DFT results

HSE06 hybrid DFT gives the Zr<sub>i</sub> defect in silicon (charge 0, spin 1, about C3v symmetry, nucleus: Si with 4 Si at 2.35 to 2.36 Å, 5.96 Å from the atom with the most spin, mean of 6 alike) (remark: the ground state is unsure; not fully relaxed; the isotropic part lacks core polarization) an isotropic part of the ²⁹Si hyperfine tensor of -5.92 MHz and an axial spin-dipolar term b of the ²⁹Si A-tensor (A∥ = a<sub>iso</sub> + 2b) of -0.36 MHz.